* gas-phase protonolysis CrO2Cl2 + (CH3)3CNH2 → CrO2((CH3)3CNH)Cl + HCl: ωB97X-D3(BJ) ΔS_rxn at 298 K and 1 bar -25.7 J/(mol K), vibrational zero-point term in Δ_rH -11.4 kJ mol⁻¹
* the gas-phase protolysis W(OH)3Br2 + H2O → W(OH)4Br + HBr: ωB97X-D3(BJ) ΔS_rxn at 298 K and 1 bar -6.0 J/(mol K), vibrational zero-point term in Δ_rH -5.2 kJ mol⁻¹
* gas-phase reaction Ti(NHMe)(OMe)3 → Ti(OMe)3 + NHMe: PBE0-D3(BJ) (remark: not checked against measurements) entropy of reaction at 298 K and 1 bar 178 J/(mol K)
* protolysis of Rh(MeCp)(C6H8) with PH3 in the gas phase, yielding Rh(PH2)(C6H8) + MeCpH, MeCpH: 1-methylcyclopentadiene, chd: 1,3-cyclohexadiene: ωB97X-D3(BJ) ΔS_rxn at 298 K and 1 bar 50.4 J/(mol K), vibrational zero-point term in Δ_rH 4.1 kJ mol⁻¹
* gas-phase protolysis Ti(N(CH3)2)2Cl2 + N2H4 → Ti(N(CH3)2)2(NH2NH)Cl + HCl: ωB97X-D3(BJ) ΔS_rxn at 298 K and 1 bar -28.1 J/(mol K), vibrational zero-point term in Δ_rH -13.7 kJ mol⁻¹
* the gas-phase oxidative addition Ru(CH3)Cp(CO) + HBr → RuH(CH3)CpBr(CO): ωB97X-D3(BJ) (remark: a species has a lower, rearranged form) ΔS_rxn at 298 K and 1 bar -164.2 J/(mol K), vibrational zero-point term in Δ_rH 17.3 kJ mol⁻¹
* the gas-phase ligand exchange Pt(MeCp)(CH3)3 + SiCl4 → Pt(MeCp)(CH3)2Cl + SiCl3CH3: ωB97X-D3(BJ) ΔS_rxn at 298 K and 1 bar 10.6 J/(mol K), vibrational zero-point term in Δ_rH 1.0 kJ mol⁻¹
* gas-phase reaction [TaMe5]2 → 2 TaMe5: PBE0-D3(BJ) (remark: not checked against measurements; the dimer is a loose pair) entropy of reaction at 298 K and 1 bar 155 J/(mol K)
* homogeneous gas reaction WOF4 + SiF2 → WO(SiF3)F3 (bond insertion): ωB97X-D3(BJ) ΔS_rxn at 298 K and 1 bar -153.9 J/(mol K), vibrational zero-point term in Δ_rH 7.5 kJ mol⁻¹
* gas-phase reaction MoOF4 + Si(OCH3)(OSiH3)3 → Mo(OSi(OSiH3)3)(CH3O)F4, second reactant: a molecular model of a methoxy group; surface modeled: silica: ωB97X-D3(BJ) (ωB97X-V for some structures) ΔS_rxn at 298 K and 1 bar -186.4 J/(mol K), vibrational zero-point term in Δ_rH 3.3 kJ mol⁻¹
* gas-phase protolytic ligand exchange between RhCl(PF3)2 and (CH3)3CNH2 forming Rh((CH3)3CNH)(PF3)2 and HCl: ωB97X-D3(BJ) ΔS_rxn at 298 K and 1 bar -32.3 J/(mol K), vibrational zero-point term in Δ_rH -12.8 kJ mol⁻¹
* gas-phase reaction W(CH3O)3Cl2 + CH3OH → W(CH3O)4Cl + HCl: ωB97X-D3(BJ) ΔS_rxn at 298 K and 1 bar -19.2 J/(mol K), vibrational zero-point term in Δ_rH -11.1 kJ mol⁻¹
* homogeneous gas reaction in which TaH3I2 and AlH3 swap ligands to yield TaH4I and AlH2I: ωB97X-D3(BJ) ΔS_rxn at 298 K and 1 bar 12.3 J/(mol K), vibrational zero-point term in Δ_rH -0.4 kJ mol⁻¹
* addition channel of the gas-phase WOF4 + HBr reaction leading to W(OH)BrF4: ωB97X-D3(BJ) ΔS_rxn at 298 K and 1 bar -126.4 J/(mol K), vibrational zero-point term in Δ_rH 11.6 kJ mol⁻¹
* the gas-phase oxidative addition PtCl2(CO) + HF → PtHCl2F(CO): ωB97X-D3(BJ) (remark: a species has a lower, rearranged form) ΔS_rxn at 298 K and 1 bar -139.4 J/(mol K), vibrational zero-point term in Δ_rH 3.9 kJ mol⁻¹
* gas-phase ligand exchange Co(tmeda)Cl2 + SiH2I2 → Co(tmeda)ClI + SiH2ClI, tmeda: tetramethylethylenediamine: ωB97X-D3(BJ) ΔS_rxn at 298 K and 1 bar 6.8 J/(mol K), vibrational zero-point term in Δ_rH 1.3 kJ mol⁻¹
* the gas-phase ligand exchange InF3 + Ga(CH3)3 → In(CH3)F2 + Ga(CH3)2F: ωB97X-D3(BJ) ΔS_rxn at 298 K and 1 bar 19.7 J/(mol K), vibrational zero-point term in Δ_rH 2.6 kJ mol⁻¹
* the gas-phase protolysis MoH2Cp2 + H2O2 → MoH(OOH)Cp2 + H2: ωB97X-D3(BJ) ΔS_rxn at 298 K and 1 bar -44.7 J/(mol K), vibrational zero-point term in Δ_rH -17.8 kJ mol⁻¹
* homogeneous gas reaction in which SnH3(CH3) and AlH3 swap ligands to yield SnH4 and AlH2(CH3): ωB97X-D3(BJ) ΔS_rxn at 298 K and 1 bar 8.0 J/(mol K), vibrational zero-point term in Δ_rH -1.4 kJ mol⁻¹
* the gas-phase protolysis WBr5 + HCl → WBr4Cl + HBr: ωB97X-D3(BJ) ΔS_rxn at 298 K and 1 bar 2.7 J/(mol K), vibrational zero-point term in Δ_rH -0.5 kJ mol⁻¹
* the gas-phase ligand exchange NiH(tmeda)Cl + BH3 → NiH2(tmeda) + BH2Cl, tmeda: tetramethylethylenediamine: ωB97X-D3(BJ) (remark: a ground state's spin is unsure) ΔS_rxn at 298 K and 1 bar -5.8 J/(mol K), vibrational zero-point term in Δ_rH 4.4 kJ mol⁻¹
* gas-phase reaction SiH3N(CH3)2 + HBr → SiH2BrN(CH3)2 + H2: ωB97X-D3(BJ) ΔS_rxn at 298 K and 1 bar -31.7 J/(mol K), vibrational zero-point term in Δ_rH -5.1 kJ mol⁻¹